Computed values

formula & symmetry & system & functional & remark & A_iso(¹³C) [MHz] & b(¹³C) (where A∥ = a + 2b) [MHz] & site spin magnetisation (Voronoi-cell integration) [electrons] & atomic s spin population ρ_s (PAW sphere) [electrons] & PAW-sphere p spin population of the atom [electrons] \\
\hline
diamond (C) & - & Va_C–Be_C, charge -2, spin 1, about C3v symmetry, nucleus: C with 4 C at 1.54 to 1.56 Å, 2.47 Å from the atom with the most spin, mean of 3 alike & HSE06 & - & 11.9 & 1.68 & 0.025 & 0.004 & 0.016 \\
4H-SiC & #186 & Mg_Si–Ga_Si, 4H polytype, charge -1, spin 1, on the hexagonal site of Si and the quasi-cubic site of Si, about C1 symmetry, nucleus: C with 3 Si at 1.85 to 1.87 Å and 1 Mg at 2.16 Å, 3.53 Å from the atom with the most spin & HSE06 & the ground state is unsure & 22.0 & 24.8 & 0.528 & 0.016 & 0.281 \\